Calculations on Ta4CN (#164) with r2SCAN, with the LDA for the positron yield a positron lifetime in the defect-free lattice of 118 ps.